DFT results

tetragonal NbMo₇ (No. 123), pressure: 5 GPa / GGA-PBEsol / D(E) averaged from about 0.2 eV below to about 0.2 eV above E_F: 0.540 states/eV per atom
LaCoGa2 (Cmcm) / r²SCAN / D(E) averaged from about 0.2 eV below to about 0.2 eV above E_F: 0.908 states/eV per atom
trigonal SrCa₃Cu₄ (No. 156), ε_[11̄00] = -1%, uniaxial / HSE / D(E) averaged from about 0.2 eV below to about 0.2 eV above E_F: 0.441 states/eV per atom
trigonal Co₅Ge (No. 164), pressure: 5 GPa / r²SCAN / D(E) averaged from about 0.2 eV below to about 0.2 eV above E_F: 0.902 states/eV per atom / spin polarisation in the vicinity of the Fermi level: -66.85 % / max. atomic spin moment m_s: 2.056 μ_B
tetragonal Ti₄CuAl₅ (No. 123) / r2SCAN+rVV10 / D(E) averaged from about 0.2 eV below to about 0.2 eV above E_F: 0.653 states/eV per atom
rhombohedral CaAl₂ (No. 166) / GGA-PBEsol / D(E) averaged from about 0.2 eV below to about 0.2 eV above E_F: 0.499 states/eV per atom
ZrAgGe2 (P4/nmm) / HSE03 / D(E) averaged from about 0.2 eV below to about 0.2 eV above E_F: 0.410 states/eV per atom
cubic MoSi (No. 198) / HSEsol / D(E) averaged from about 0.2 eV below to about 0.2 eV above E_F: 0.436 states/eV per atom
tetragonal ScIrCo₂ (No. 123), same cell size and shape as ScIrRh₂ / HSE / D(E) averaged from about 0.2 eV below to about 0.2 eV above E_F: 0.387 states/eV per atom / spin polarisation in the vicinity of the Fermi level: -52.87 % / max. atomic spin moment m_s: 1.986 μ_B
tetragonal Co₂Ir (No. 140) / r²SCAN / D(E) averaged from about 0.2 eV below to about 0.2 eV above E_F: 0.925 states/eV per atom / spin polarisation in the vicinity of the Fermi level: -38.61 % / max. atomic spin moment m_s: 2.048 μ_B
monoclinic Sn₅Si₃Ge₂ (No. 8) / rMS-RPBEl / D(E) averaged from about 0.2 eV below to about 0.2 eV above E_F: 0.038 states/eV per atom
tetragonal MnCo₄In₅ (No. 123) / AM05 / D(E) averaged from about 0.2 eV below to about 0.2 eV above E_F: 0.650 states/eV per atom / spin polarisation in the vicinity of the Fermi level: -4.17 % / max. atomic spin moment m_s: 3.082 μ_B